Formula & Space group & System & Functional & Strain normal to the (0001) plane [%] \\
\hline
HfTa4C5 & R-3m, rhombohedral & +0.5% isotropic strain within the (0001) plane & GGA-PBEsol & -0.357 \\